Simulation summary

[DD-r²SCANH with spin-orbit coupling] ordered Hg₀.₂₅Cd₀.₇₅Te₀.₂₅Se₀.₇₅ in R3m: calculated bandgap energy = 0.97 eV
[r²SCAN] TiNb₂O₃ in P4/mmm: ΔH_f = -2.41 eV per atom
[r²SCAN] LiYCo₁₂Ni₈AlB₆ in F4̄3m: modulus of elasticity in shear = 95 GPa, modulus of elasticity = 248 GPa
[r²SCAN] KGdHfO₄ in P4̄2₁m: modulus of elasticity in shear = 46 GPa, modulus of elasticity = 119 GPa
[r²SCAN] TlScS2 in R-3m: mass per unit volume = 5.59 g/cm^3, ΔE vs. competing phases = -19 meV per atom, crystal binding energy relative to isolated atoms = 4.58 eV per atom
[band alignment in G0W0 (on r²SCAN's bands)] NaGeSiN₃(010) in Cc: G₀W₀ ionization energy (IE) of the lowest-energy facet = 5.66 eV, electron affinity χ of the lowest-energy surface from G_0W_0 = 1.78 eV
[r²SCAN, against HSE06's band edges] Ac₃AlO₆ in Cmc2₁, Hᵢ defect: depth of the donor charge transition level from the CBM = 1.50 eV, acceptor ionisation energy (E_A − E_V) = 3.66 eV, deepest defect level measured from the nearest band edge = 1.50 eV, H⁺ interstitial formation energy at the top of the valence band (chemical potential from H₂ gas) = -2.21 eV
[r²SCAN] WRu2Ir in P4/mmm, (110) surface: work function = 4.33 eV
[r²SCAN] Bi2Ti2O7 in P212121: atomic volume = 13.0 Å3/atom
[r²SCAN] Ni₄GaGe₃ in P2₁/m: ΔH_f = -0.28 eV per atom
[r²SCAN] W₈O₂₃(O₂) in P1: ΔH_f = -2.19 eV per atom
[r²SCAN+U, with Ce³⁺ and U = 5 eV] CeNdAl2O6 in R32, U: 5, valence: 3, element: Ce (remark: with that U on Ce alone): E_g (r2SCAN+U, 4f electrons included) = 4.30 eV